Computed values

BHCl(a) → BH(a) + Cl(a) on the Cu(111) facet | RPBE//rev-vdW-DF2 (remark: not checked against measurements) | energy of reaction with all species adsorbed separately 0.21 eV
V2N (P-31m) | DFT-r2SCAN | formation enthalpy -1.10 eV per atom [measured: formation enthalpy = -264.5 kJ/mol (298 K)]
a-In₂O₃, In atom (bonded to 6 O at 2.09 to 2.25 Å), defect-free, quenched sample 3 | HSE06 on r²SCAN geometries (remark: such values missed their lab check, which had only other elements; a learned potential made the glass; the sign means little, as η is near 1) | ¹¹⁵In nuclear quadrupole coupling constant (C_Q) 222 MHz
Ni3Si (Pm-3m), interstitial Si | DFT-PBEsol (remark: not checked against measurements; its lowest form is Si on Ni's site plus Ni interstitial) | effective E_f of the defect in stoichiometric material at 300 °C 4.24 eV | binding energy of the complex (Si on Ni's site and Ni interstitial, energy released on pairing) 0.52 eV
TiSi₂ (titanium silicide) (Cmcm) | RPBE on rescaled r²SCAN geometries | bulk electronic density of states at E_F 0.270 states/(eV atom)
Si•(O₂Si) dangling bond near the Si(001)/SiO₂ boundary in interface model 2, 0.9 Å into the amorphous SiO2 from interface 1, total charge 0, reaction: Si• + HF → Si-F + H | LC-ωPBE (remark: one path at one site in one model; a route with other bond changes is lower; the released atom ends up bonded, not free; an end point may not be fully relaxed; more than one step, with one saddle converged; the path dips below its start; not checked against measurements) | energy barrier from the initial state to the transition state 1.00 eV
clean m-HfO₂(1̄11), N atom (bonded to 2 C and Si, and to Hf of the surface; one of 2 alike) of intact adsorbed SiMe2(NMe2)2, coverage 0.76 per nm² | PBEsol ΔSCF on r²SCAN+rVV10 geometries (remark: its lab check passed, but had no case like this; at best metastable, as a reacted form is lower) | nitrogen 1s ionisation energy referred to the adsorbate-free surface's vacuum level after calibration against a single measured line 404.64 eV
Mo(110), with half a layer of O in threefold hollows (2×1), surface Mo atom (bonded to 2 O and 10 Mo, and to O and C of the adsorbate; 1.0 Å below the adsorbate-free surface's top heavy atom) beside intact adsorbed W(CO)6, coverage 0.89 per nm² | r²SCAN ΔSCF on r²SCAN+rVV10 geometries (remark: its lab check passed, but had no case like this; at best metastable, as a reacted form is lower) | binding energy E_b of the molybdenum 3d5/2 level with respect to the Fermi energy after calibration to one experimental line 228.38 eV | binding energy offset of the molybdenum 3d5/2 photoemission peak from the substrate's own peak 0.49 eV | initial-state contribution to the substrate-referenced molybdenum 3d5/2 binding-energy shift 0.56 eV | final-state (screening) contribution to the Mo 3d5/2 binding energy shift from the substrate line -0.07 eV
clean Co(0001), surface Co atom (bonded to 9 Co, and to O of the adsorbate; 0.1 Å above the adsorbate-free surface's top heavy atom; one of 9 alike) beside reacted O3 (split into 3 × O (on Co)), coverage 1.19 per nm² | r²SCAN ΔSCF on r²SCAN+rVV10 geometries (remark: its calibration, in a metal, may not carry over; other products may be lower; about the mean of a spin-split line) | binding energy E_b of the cobalt 2p3/2 level with respect to the Fermi energy after calibration to one experimental line 778.49 eV
NH3 adsorbed on Rh(111) precovered with 1.3 (Cp) per nm², 1.57 nm² cell | rev-vdW-DF2 | minimum adsorbate–surface N–Rh distance 2.14 Å | N–H bond length in the adsorbate 1.02 Å
free-standing (100) slab of polar orthorhombic (Pca21) ZrO₂ with 2 cation layers, polar axis c, with 2 × (O replaced by 2 F) on each face per 26 Å² cell | one-shot HSE06 on r²SCAN+rVV10 orbitals and geometries (remark: not checked against measurements; the k-mesh can miss a band edge) | ionisation energy I (mean of top and bottom faces) 10.48 eV | electron affinity χ (two-surface average) 4.26 eV | computed E_g (counting any surface states) 6.23 eV
amorphous indium gallium zinc oxide with an atomic ratio of In:Ga:Zn = 10:1:1, O atom (bonded to 2 In and 2 Ga; 3.06 Å from the defect) at interstitial H (charge -1; as a hydroxyl; nearest metals In at 2.6 Å, Ga at 2.6 Å, Ga at 2.8 Å, In at 2.8 Å and In at 3.1 Å) | HSE06 on r²SCAN geometries (remark: such values missed their lab check; a learned potential made the glass; it may ionize in a larger cell; metals trap two of the electrons, and in HSE06 such forms are almost never as stable as charge +1; includes a lasting rearrangement of the glass) | C_Q(¹⁷O) -2.22 MHz
(111) face of silicon with Cl at a coverage of 0.9 nm⁻² substituting for H in an original termination of one H per outermost atom, recoil ejection of Cl from the surface, kick along the outward normal to the Cl atom, which has 1 Cl-Si bond to the surface and is outermost, 1.15 nm² cell at 0 K, one trajectory after a recoil of 4.894 eV | r²SCAN molecular dynamics | peak restoring force on Cl 2.59 eV/Å | outward z-displacement of Cl at max. force 0.51 Å | ejection angle from the surface normal as the Cl clears the surface 0 ° | in-plane E_k of the Cl recoil as it escapes the surface 0.00 eV | lattice kinetic energy as the departing Cl atom clears the slab 0.18 eV | Δr_max of the slab atoms as the ejected Cl comes clear 0.34 Å
amorphous InGaZnO₄ cooled from the melt at 3 K/ps, Ga atom (bonded to 4 O; 3.47 Å from the defect) at interstitial H (charge -1; as H on metal; nearest metals Zn at 1.7 Å, Zn at 1.9 Å, In at 2.2 Å, Ga at 2.7 Å and Ga at 3.1 Å) | LAK on r²SCAN geometries (remark: such values missed their lab check; a learned potential made the glass; usually not the lowest form at this charge; includes a lasting rearrangement of the glass; the sign means little, as η is near 1) | ⁷¹Ga QCC (C_Q) -17.0 MHz
Li-Mg-Tl compound LiMg₂Tl (Fm3̄m), r2SCAN structure | DFT-HSE06 (remark: the lattice has imaginary phonons at 295 K in one or more functionals) | mean Fermi velocity v_F 8.33 ×10⁵ m/s
dehydrated amorphous SiO₂ with strained, exposed Si sites and 1.4 free OH/nm², O atom (bonded to Ru; one of 3 alike) of intact adsorbed RuO4, coverage 0.69 per nm² | r²SCAN+rVV10 (remark: one small patch, and a learned potential made the glass; the surface is metastable, as it has a lower form) | O–Ru bond length 1.68 Å | height h above the top non-H atom of the adsorbate-free slab 0.1 Å